gaseous SnClI3⁺, doublet, cation of: chlorotriiodotin
functional: ωB97X-D3(BJ)
lowest Hirshfeld spin population on a single I atom: -0.01
maximum Hirshfeld spin population on a single I atom: 0.50

gaseous SiFI3⁻, doublet, anion of: fluorotriiodosilane
functional: ωB97X-D3(BJ)
lowest Hirshfeld spin population on a single I atom: 0.12
maximum Hirshfeld spin population on a single I atom: 0.26

gaseous CCl2I2⁻, doublet, anion of: dichlorodiiodomethane
functional: ωB97X-D3(BJ)
lowest Hirshfeld spin population on a single I atom: 0.08
maximum Hirshfeld spin population on a single I atom: 0.41